Computed values

We ran ωB97M-V/C-PCM//B3LYP-D4 with no outer waters and a literature proton hydration energy on the aqueous equilibrium [TiOCl2(H2O)3] ⇌ [TiOCl2(OH)(H2O)2]⁻ + H⁺ (remark: the same calculation in ωB97M-V/SMD missed its lab check; a structure keeps a stray imaginary mode) and found that its acid dissociation exponent at 25 °C is -0.6.
We ran r2SCAN-D4/SMD//B3LYP-D4 with no outer waters and a literature proton hydration energy on the aqueous equilibrium [Cu(C2H7O7P2)(H2O)4]⁺ ⇌ [Cu(C2H6O7P2)(H2O)3] + H2O + H⁺ (ligand, in any protonation state: 1-hydroxyethane-1,1-diphosphonate) (remark: the same calculation in ωB97M-V/SMD missed its lab check; the method's mean absolute error on like measurements is 4.0 log units) and found that its acid dissociation exponent at 25 °C is -4.2.
We ran ωB97M-V/C-PCM//B3LYP-D4 with no outer waters and a literature proton hydration energy on the reaction [Hf(H₃SiO₄)(OH)₃(H₂O)₂](aq) ⇌ [Hf(H₃SiO₄)(OH)₄(H₂O)]⁻(aq) + H⁺(aq) (ligand, in any protonation state: silicate) (remark: the same calculation in ωB97M-V/SMD missed its lab check) and found that its acid dissociation exponent at 25 °C is 5.7.
We ran LC-ωPBE-D3(BJ)/SMD//B3LYP-D4 with no outer waters and a literature proton hydration energy on the aqueous-phase conversion of [SbF(OH)₅]⁻ to [SbOF(OH)₄]²⁻ with release of H⁺ (remark: the same calculation in ωB97M-V/SMD missed its lab check; the method's mean absolute error on like measurements is 4.1 log units) and found that its acid dissociation exponent at 25 °C is 22.9.